Within LAK on r2SCAN geometries, an O atom (bonded to 1 Ga and 2 Zn at 1.80 to 1.97 Å) in amorphous Ga-Zn oxide (Ga:Zn = 1:2) (defect-free, quenched sample 7) (remark: such values missed their lab check; a learned potential made the glass) is found to have a quadrupole coupling C_Q of ¹⁷O of 3.84 MHz.
Within RPA on r2SCAN's orbitals, an extra K atom in amorphous Al3O3N (charge +1, mean over cells) (remark: not checked against measurements; a learned potential made the glass; a lower path may be missing; the glass settles at the lowest site, which raises the barrier; from 1 of 2 cells) is found to have a change from r2SCAN in the barrier to migrate 10 Å from its lowest site of 0.01 eV.